First-principles data

We ran HSE06 on tantalum nitride (Ta4N5) in I4/m (r2SCAN structure) and found that its ρ₀λ product along a (constant mean free path approximation) is 42.8 ×10⁻¹⁶ Ω m², its c-axis ρ₀λ figure of merit in the constant-mean-free-path approximation is 7.24 ×10⁻¹⁶ Ω m² and its constant-mean-free-path ρλ (harmonic mean over the three principal axes) is 16.2 ×10⁻¹⁶ Ω m².